Computed values

crystal & system & theory & remark & quadrupole coupling C_Q of ²H [MHz] & field-gradient asymmetry η \\
\hline
InGaZnO$_{4}$ with an amorphous structure & H atom (neighbours In at 1.84 Å (which has 4 O), In at 2.00 Å (4 O); nearest O at 2.65 and 2.74 Å) at an O vacancy holding one H (charge +1; as H on metal; the missing O was bonded to 2 In and 1 Zn; nearest metals In at 2.0 Å, In at 2.2 Å, Zn at 2.6 Å, Ga at 3.4 Å and Ga at 3.6 Å) & HSE06 on r²SCAN geometries & such values missed their lab check, which had only other elements; a learned potential made the glass; includes a lasting rearrangement of the glass & 0.045 & 0.64 \\